DFT results

formula & case & functional & remark & E_form (q = +1, most stable site) [eV] & formation energy of the charge -1 defect at its most stable site, with only hydrides counted in the -1 state [eV] \\
\hline
H interstitial defect in a low-density amorphous InGaZnO4 network (5.53 g cm⁻³) & N = 168 atoms, sample 7, EF − E_CBM = 0, with respect to ½H2 & r2SCAN & a learned potential made the glass; not checked against measurements & -1.13 & 0.27 \\